First-principles data

When GeO₆Pb₂ [C2] is calculated with HSE06@PBE, the calculated bandgap energy is 1.28 eV.